Calculated properties

Ga$_{2}$MnS$_{3}$Se in P1, at 300 kelvin
functional: DFT (r2SCAN)
cubic anharmonic force as a percentage of the harmonic force at classical thermal displacements: 19
4ph percentage of the scattering rate of heat-carrying modes: 8
off-diagonal contribution to lattice thermal conductivity in percent: 1